{"formula": "Y4N2STeSe", "sg": "Cm", "xc": "LDA", "mean electron mass [electron masses]": 0.58}
{"formula": "Sn2ZrF8", "sg": "C2/m", "case": "two-dimensional (2D) nanosheet, number of layers: 1", "xc": "r²SCAN+rVV10", "remark": "doubtful: the result may have an error that comes from the set-up or the analysis", "mean electron mass [electron masses]": 3.82}
{"formula": "MgLaNO", "sg": "Pca21", "xc": "r²SCAN", "remark": "doubtful", "mean electron mass [electron masses]": 1.17}
{"formula": "LaZnPS", "sg": "R-3m", "xc": "r²SCAN+SOC", "mean electron mass [electron masses]": 0.21}
{"formula": "ScSiGeTaO8", "sg": "I-4m2", "xc": "PBEsol", "mean electron mass [electron masses]": 1.81}
{"formula": "Rb4CdP2", "sg": "R-3m", "xc": "PBEsol+D3(BJ)", "mean electron mass [electron masses]": 0.27}
{"formula": "SiSe", "sg": "Cmc21", "xc": "rVV10", "remark": "doubtful", "mean electron mass [electron masses]": 0.39}
{"formula": "Al5GaSe6", "sg": "Cm", "xc": "HSE06+D3(BJ)", "remark": "doubtful", "mean electron mass [electron masses]": 0.39}
{"formula": "Ba2MgF6", "sg": "P-3m1", "xc": "vdW-DF2", "remark": "doubtful", "mean electron mass [electron masses]": 0.89}
{"formula": "K6H4ClF", "sg": "C2/m", "xc": "vdW-DF3-opt1", "mean electron mass [electron masses]": 0.54}
{"formula": "Sn2S3", "sg": "R-3", "xc": "AK13", "mean electron mass [electron masses]": 0.76}
{"formula": "LaAuAsH", "sg": "P3m1", "xc": "HSE06", "remark": "doubtful", "mean electron mass [electron masses]": 0.68}
{"formula": "MgY2Te4", "sg": "C2/m", "xc": "PBEsol", "mean electron mass [electron masses]": 0.44}
{"formula": "LiSn2Cl5", "sg": "P1", "xc": "r²SCAN", "mean electron mass [electron masses]": 0.65}
{"formula": "CdZn3Te4", "sg": "Pmm2", "xc": "PBEsol", "mean electron mass [electron masses]": 0.08}
{"formula": "Mg4La4N4SO3", "sg": "Cm", "xc": "PBEsol", "mean electron mass [electron masses]": 0.43}
{"formula": "KRb3AuBr2Cl", "sg": "Pm", "xc": "PBEsol", "remark": "doubtful", "mean electron mass [electron masses]": 0.61}
{"formula": "ThPbBr6", "sg": "P-31c", "xc": "MS1", "mean electron mass [electron masses]": 1.44}
{"formula": "CaCu2SiSe3Te", "sg": "Cm", "xc": "r²SCAN", "mean electron mass [electron masses]": 0.21}
{"formula": "K2Au4AsPSe8", "sg": "P222", "xc": "r²SCAN+D3(BJ)", "remark": "doubtful", "mean electron mass [electron masses]": 0.87}
{"formula": "Al5As2Sb3", "sg": "R3m", "xc": "r²SCAN+SOC", "mean electron mass [electron masses]": 0.19}
{"formula": "CaZn3Ta4N4O8", "sg": "P-42m", "xc": "PBEsol", "remark": "doubtful: the gap is so narrow that the bands may be inverted", "mean electron mass [electron masses]": 0.18}
{"formula": "Sb2STe2", "sg": "R-3m", "case": "sheet, 1 layer", "xc": "rVV10", "mean electron mass [electron masses]": 0.10}
{"formula": "CaCdPH", "sg": "P63mc", "xc": "HSE06", "mean electron mass [electron masses]": 0.44}
{"formula": "Sr2Pb4I11Br", "sg": "Pm", "xc": "HSE06", "mean electron mass [electron masses]": 0.38}
{"formula": "MgAl2Se4", "sg": "I-42m", "xc": "TM", "mean electron mass [electron masses]": 0.21}
{"formula": "SbSeCl", "sg": "C2/m", "xc": "HISS", "remark": "doubtful", "mean electron mass [electron masses]": 0.38}
{"formula": "Ba4Bi2S", "sg": "C2/m", "xc": "r²SCAN", "mean electron mass [electron masses]": 0.40}
{"formula": "In3GaSc2P6", "sg": "C222", "xc": "PBEsol", "mean electron mass [electron masses]": 0.37}
{"formula": "Cd4AtCl7", "sg": "P1", "xc": "optPBE-vdW", "mean electron mass [electron masses]": 0.42}
{"formula": "Mg6SSe5", "sg": "P31m", "xc": "r²SCAN", "mean electron mass [electron masses]": 0.22}
{"formula": "Sc3Ag3TeSe5", "sg": "P31m", "xc": "r²SCAN", "mean electron mass [electron masses]": 0.63}